Calculated properties

- monoclinic FeNiCl5 (space group C2/c): r2SCAN+U+rVV10 mean Bader charge (Ni) 1.19 e, mean Bader charge (Fe) 1.62 e, mean Bader charge (Cl) -0.56 e